Simulation summary

HgZnTe₂ [P6₃mc]
functional: PET-OMat-S (machine-learned potential)
Voigt–Reuss–Hill shear modulus: 15.88 GPa
E_Hill: 41.73 GPa
elastic stiffness constant C11: 57.95 GPa
elastic stiffness constant C12: 29.29 GPa
elastic stiffness constant C13: 23.14 GPa
elastic stiffness constant C33: 69.97 GPa

Lu2GeTe [I-42d]
functional: r2SCAN+D3(BJ)
mean atomic volume: 35 Å3/atom

BiSbTe₃, 2D slab, uniaxially strained by +4% along a shortest lattice vector
functional: PET-OMat-S (machine-learned potential)
strain energy: 7.089 meV/atom
uniaxial stress (tension positive): 1.652 N/m

Sn₄C₂TeSe [P6̄m2], at p = 3 GPa
functional: r2SCAN+SOC
DOS near EF (about ±0.2 eV): 0.372 states/eV per atom